Al3Pd2Ru (No. 123) by r2SCAN → absorption of a small sphere in water (400 to 700 nm) 25 μm²/μm³, absorption of a small sphere in water (700 to 1350 nm) 7.1 μm²/μm³
LaPdGeSi2 (I4mm) by r2SCAN → absorption of a small sphere in water (400 to 700 nm) 12 μm²/μm³, absorption of a small sphere in water (700 to 1350 nm) 4.6 μm²/μm³
Sn4Au3Li (No. 186) by r2SCAN → absorption of a small sphere in water (400 to 700 nm) 12 μm²/μm³, absorption of a small sphere in water (700 to 1350 nm) 3.1 μm²/μm³
CoPrSi (No. 129) by r2SCAN → absorption of a small sphere in water (400 to 700 nm) 16 μm²/μm³, absorption of a small sphere in water (700 to 1350 nm) 5.8 μm²/μm³
RhSi4P4 (No. 1) by r2SCAN → absorption of a small sphere in water (400 to 700 nm) 4.2 μm²/μm³, absorption of a small sphere in water (700 to 1350 nm) 11 μm²/μm³
Li5Zn2Al2 (P-3m1) by r2SCAN → absorption of a small sphere in water (400 to 700 nm) 21 μm²/μm³, absorption of a small sphere in water (700 to 1350 nm) 5.9 μm²/μm³
Pd6Mg2Te (No. 189) by r2SCAN → absorption of a small sphere in water (400 to 700 nm) 22 μm²/μm³, absorption of a small sphere in water (700 to 1350 nm) 4.1 μm²/μm³
IrRhNbTi (No. 119) by r2SCAN → absorption of a small sphere in water (400 to 700 nm) 8.8 μm²/μm³, absorption of a small sphere in water (700 to 1350 nm) 5.5 μm²/μm³
Mg2Al (P-62m) by r2SCAN → absorption of a small sphere in water (400 to 700 nm) 5.5 μm²/μm³, absorption of a small sphere in water (700 to 1350 nm) 2.0 μm²/μm³
Zn8AgPt4 (No. 25) by r2SCAN → absorption of a small sphere in water (400 to 700 nm) 18 μm²/μm³, absorption of a small sphere in water (700 to 1350 nm) 4.7 μm²/μm³
AgZr2Mg2 (No. 139) by r2SCAN → absorption of a small sphere in water (400 to 700 nm) 13 μm²/μm³, absorption of a small sphere in water (700 to 1350 nm) 3.9 μm²/μm³
CdCoCe (No. 63) by r2SCAN → absorption of a small sphere in water (400 to 700 nm) 11 μm²/μm³, absorption of a small sphere in water (700 to 1350 nm) 3.3 μm²/μm³
ZrF (zirconium(I) fluoride) (No. 166) by r²SCAN+rVV10 → absorption of a small sphere in water (400 to 700 nm) 11 μm²/μm³, absorption of a small sphere in water (700 to 1350 nm) 4.6 μm²/μm³
AlGa2Ni9 (No. 123) by r2SCAN → absorption of a small sphere in water (400 to 700 nm) 17 μm²/μm³, absorption of a small sphere in water (700 to 1350 nm) 3.0 μm²/μm³
SrRh2Ga5 (Immm) by r2SCAN → absorption of a small sphere in water (400 to 700 nm) 22 μm²/μm³, absorption of a small sphere in water (700 to 1350 nm) 5.4 μm²/μm³
AuCoMg2N (No. 123) by r2SCAN → absorption of a small sphere in water (400 to 700 nm) 18 μm²/μm³, absorption of a small sphere in water (700 to 1350 nm) 4.0 μm²/μm³
GaLaSi (No. 109) by r2SCAN → absorption of a small sphere in water (400 to 700 nm) 15 μm²/μm³, absorption of a small sphere in water (700 to 1350 nm) 5.6 μm²/μm³
TiAcAsO2 (No. 63) by r2SCAN → absorption of a small sphere in water (400 to 700 nm) 8.3 μm²/μm³, absorption of a small sphere in water (700 to 1350 nm) 4.0 μm²/μm³
CdPd3 (No. 139) by r2SCAN → absorption of a small sphere in water (400 to 700 nm) 19 μm²/μm³, absorption of a small sphere in water (700 to 1350 nm) 5.0 μm²/μm³
Mo2WV6 (No. 69) by r2SCAN → absorption of a small sphere in water (400 to 700 nm) 11 μm²/μm³, absorption of a small sphere in water (700 to 1350 nm) 4.5 μm²/μm³
PbPd6Th (No. 123) by r2SCAN → absorption of a small sphere in water (400 to 700 nm) 12 μm²/μm³, absorption of a small sphere in water (700 to 1350 nm) 3.6 μm²/μm³
Al9Rh2Ca (No. 141) by r2SCAN → absorption of a small sphere in water (400 to 700 nm) 12 μm²/μm³, absorption of a small sphere in water (700 to 1350 nm) 4.1 μm²/μm³
MgZr5In3 (P63/mcm) by r2SCAN → absorption of a small sphere in water (400 to 700 nm) 13 μm²/μm³, absorption of a small sphere in water (700 to 1350 nm) 5.0 μm²/μm³
La6As3PS2 (No. 12) by r²SCAN+rVV10 → absorption of a small sphere in water (400 to 700 nm) 9.7 μm²/μm³, absorption of a small sphere in water (700 to 1350 nm) 15 μm²/μm³
SnRhCoZr (No. 216) by r2SCAN → absorption of a small sphere in water (400 to 700 nm) 8.1 μm²/μm³, absorption of a small sphere in water (700 to 1350 nm) 2.3 μm²/μm³
Tc2ReN (No. 187) by r2SCAN → absorption of a small sphere in water (400 to 700 nm) 6.7 μm²/μm³, absorption of a small sphere in water (700 to 1350 nm) 4.0 μm²/μm³
Y4Sb3Te (No. 47) by r²SCAN+rVV10 → absorption of a small sphere in water (400 to 700 nm) 11 μm²/μm³, absorption of a small sphere in water (700 to 1350 nm) 6.1 μm²/μm³
CuPtRh2 (No. 160) by r2SCAN → absorption of a small sphere in water (400 to 700 nm) 9.6 μm²/μm³, absorption of a small sphere in water (700 to 1350 nm) 1.8 μm²/μm³
ZnRu5Zr2B2 (No. 127) by r2SCAN → absorption of a small sphere in water (400 to 700 nm) 10 μm²/μm³, absorption of a small sphere in water (700 to 1350 nm) 5.3 μm²/μm³
Zr2Al4C5 (R-3m) by r2SCAN → absorption of a small sphere in water (400 to 700 nm) 15 μm²/μm³, absorption of a small sphere in water (700 to 1350 nm) 4.8 μm²/μm³
Ca2Au3Ga4Ge (P-4m2) by r2SCAN → absorption of a small sphere in water (400 to 700 nm) 20 μm²/μm³, absorption of a small sphere in water (700 to 1350 nm) 4.7 μm²/μm³
Al2Ni4NbSc (No. 123) by r2SCAN → absorption of a small sphere in water (400 to 700 nm) 12 μm²/μm³, absorption of a small sphere in water (700 to 1350 nm) 7.8 μm²/μm³